First-principles data

According to r2SCAN, HfRu₃Sc₂ in P4/mmm has a lattice parameter a of 3.206 Å, a unit-cell parameter c of 9.611 Å, a volumetric mass density of 9.609 g/cm^3, a mean NN distance of 2.761 Å and a minimum atomic pair distance r_min of 2.759 Å.
According to r2SCAN, an Al₆Sc₂Zr(10-10) slab in P6/mmm (t_film = 19.9 Å) has a surface energy σ of 1.36 J/m^2.
According to LDA, Cl₆HgPdTl₂ in C2/m has a calculated electronic band gap of 1.49 eV.
At the SCAN level, CoGa₂ in Fm-3m shows an electronic density of states near the Fermi level (within about 0.4 eV) of 0.606 states/eV per atom.
At the r2SCAN+D3(BJ)-ATM level, C₈Ge₄Si₃Sn in Fmm2 shows a calculated electronic band gap of 1.88 eV.
According to LDA, a neutral vacancy on the Mo sublattice in CrF₆Mo in R-3 (32-atom simulation cell) has a total spin moment per cell of 18 μB and a maximum spin magnetic moment on a single atom of 2.877 μB.
At the PBEsol level, a neutral vacancy on the N sublattice in Al₂InNP₂ in I-4m2 (30-atom simulation cell) (remark: doubtful) shows a total spin moment per cell of 0.237 μB and a maximum spin magnetic moment on a single atom of 0.012 μB.
According to r2SCAN, a neutral vacancy on the I sublattice (2-fold site) in a sheet of I₃Y (32-atom simulation cell) has a total spin moment per cell of 1 μB and a maximum spin magnetic moment on a single atom of 0.160 μB.
According to PBEsol, an Au-on-Cu substitution in CuF₆Sr₂ in Cmce (sublattice concentration 1/4) (remark: doubtful) has a lattice parameter a of 16.42 Å, a unit-cell edge length b of 5.739 Å, a unit-cell parameter c of 5.735 Å, a doped-site bond distance d_avg, averaged over the 4 nearest neighbours of 2.080 Å and a relative change in mean atomic volume of 1.846 %.
At the PBEsol level, the (100) surface of In3GaAs2Sb2 in C2/m (6.7 Å film) shows an electronic density of states near the Fermi level (within about 0.2 eV) of 0.614 states/eV per atom.
At the PBEsol level, baddeleyite-type O₂Ti in P2₁/c shows a minimum atomic pair distance r_min of 1.874 Å.
According to BEEF-vdW, a MoTi₄(010) slab in P2₁/m (t_film = 8.7 Å) has a work function φ of 4.27 eV.
According to r2SCAN, a Re-on-Cu substitution in BC₄CuN₄ in P-43m (sublattice concentration 1/4) has a lattice parameter a of 5.393 Å, a doped-site bond distance d_avg, averaged over the 4 nearest neighbours of 1.935 Å and a relative change in mean atomic volume of 0.428 %.
According to PET-OMat-S (machine-learned potential), a neutral Sc antisite on the Rh site in Ga₃PdRh₂Sc₃ in P31m (pure-element reservoirs, 27-atom supercell) has an E_f of 2.17 eV.
According to r2SCAN, a CaTl₃(111) slab in Pm-3m (t_film = 22.0 Å) has a work function φ of 3.56 eV.
According to MACE-MPA-0 (machine-learned potential), Cu₂MgZn₄ in R-3m has a formation energy from the elements of -0.07 eV per atom.